crystal, system, method, remark, result
gaseous SiF3(OiPr), name: trifluoro(isopropoxy)silane, binary-encounter-Bethe (BEB) theory on G0W0 levels//ωB97X-D3(BJ), not checked against measurements, total electron-impact ionization cross section Q_ion(12 eV) 0.00945 Å²; total electron-impact ionization cross section Q_ion(15 eV) 0.581 Å²; total electron-impact ionization cross section Q_ion(20 eV) 3.09 Å²; total electron-impact ionization cross section Q_ion(30 eV) 8.02 Å²; total electron-impact ionization cross section Q_ion(50 eV) 12.9 Å²; total electron-impact ionization cross section Q_ion(70 eV) 14.6 Å²
gaseous ScCl3, name: scandium trichloride, binary-encounter-Bethe (BEB) theory on G0W0 levels//ωB97X-D3(BJ), not checked against measurements, total electron-impact ionization cross section Q_ion(12 eV) 0.0189 Å²; total electron-impact ionization cross section Q_ion(15 eV) 1.99 Å²; total electron-impact ionization cross section Q_ion(20 eV) 5.49 Å²; total electron-impact ionization cross section Q_ion(30 eV) 9.82 Å²; total electron-impact ionization cross section Q_ion(50 eV) 13.0 Å²; total electron-impact ionization cross section Q_ion(70 eV) 13.6 Å²
gaseous AlMe2(OH), name: hydroxodimethylaluminium, binary-encounter-Bethe (BEB) theory on G0W0 levels//ωB97X-D3(BJ), not checked against measurements, total electron-impact ionization cross section Q_ion(12 eV) 0.255 Å²; total electron-impact ionization cross section Q_ion(15 eV) 1.44 Å²; total electron-impact ionization cross section Q_ion(20 eV) 4.16 Å²; total electron-impact ionization cross section Q_ion(30 eV) 7.92 Å²; total electron-impact ionization cross section Q_ion(50 eV) 10.9 Å²; total electron-impact ionization cross section Q_ion(70 eV) 11.5 Å²
gaseous WOCl4(AsH3), name: (arsine)tetrachlorooxotungsten, binary-encounter-Bethe (BEB) theory on G0W0 levels//ωB97X-D3(BJ), not checked against measurements, total electron-impact ionization cross section Q_ion(12 eV) 0.504 Å²; total electron-impact ionization cross section Q_ion(15 eV) 3.43 Å²; total electron-impact ionization cross section Q_ion(20 eV) 9.68 Å²; total electron-impact ionization cross section Q_ion(30 eV) 17.7 Å²; total electron-impact ionization cross section Q_ion(50 eV) 23.8 Å²; total electron-impact ionization cross section Q_ion(70 eV) 24.8 Å²
gaseous ZrEtCl3, name: trichloro(ethyl)zirconium, binary-encounter-Bethe (BEB) theory on G0W0 levels//ωB97X-D3(BJ), not checked against measurements, total electron-impact ionization cross section Q_ion(12 eV) 0.265 Å²; total electron-impact ionization cross section Q_ion(15 eV) 2.82 Å²; total electron-impact ionization cross section Q_ion(20 eV) 7.92 Å²; total electron-impact ionization cross section Q_ion(30 eV) 14.6 Å²; total electron-impact ionization cross section Q_ion(50 eV) 19.6 Å²; total electron-impact ionization cross section Q_ion(70 eV) 20.5 Å²
gaseous HC3N, name: cyanoacetylene, binary-encounter-Bethe (BEB) theory on G0W0 levels//ωB97X-D3(BJ), not checked against measurements, total electron-impact ionization cross section Q_ion(12 eV) 0.0330 Å²; total electron-impact ionization cross section Q_ion(15 eV) 0.643 Å²; total electron-impact ionization cross section Q_ion(20 eV) 2.12 Å²; total electron-impact ionization cross section Q_ion(30 eV) 4.38 Å²; total electron-impact ionization cross section Q_ion(50 eV) 6.43 Å²; total electron-impact ionization cross section Q_ion(70 eV) 6.96 Å²
gaseous ScFCl2, name: dichlorofluoroscandium, binary-encounter-Bethe (BEB) theory on G0W0 levels//ωB97X-D3(BJ), not checked against measurements, total electron-impact ionization cross section Q_ion(12 eV) 0.00428 Å²; total electron-impact ionization cross section Q_ion(15 eV) 1.39 Å²; total electron-impact ionization cross section Q_ion(20 eV) 4.12 Å²; total electron-impact ionization cross section Q_ion(30 eV) 7.66 Å²; total electron-impact ionization cross section Q_ion(50 eV) 10.5 Å²; total electron-impact ionization cross section Q_ion(70 eV) 11.2 Å²
gaseous RuO2F, name: fluorodioxoruthenium, binary-encounter-Bethe (BEB) theory on Hartree-Fock orbitals with an ωB97M-V threshold, "not checked against measurements; its ionization threshold is unsure; Hartree-Fock's electronic state differs from DFT's, so it's rougher", total electron-impact ionization cross section Q_ion(12 eV) 0.0311 Å²; total electron-impact ionization cross section Q_ion(15 eV) 0.273 Å²